DFT results

r2SCAN run on amorphous InZnO_x (In/Zn = 1/3), Zn atom (bonded to 4 O; 3.25 Å from the defect) at interstitial H (charge -1; as H on metal; nearest metals Zn at 1.7 Å, In at 1.9 Å, Zn at 2.6 Å, Zn at 2.8 Å and Zn at 3.2 Å) (remark: such values missed their lab check; a learned potential made the glass; usually not the lowest form at this charge) finished: ⁶⁷Zn quadrupolar coupling constant C_Q = -18.3 MHz, EFG tensor asymmetry = 0.67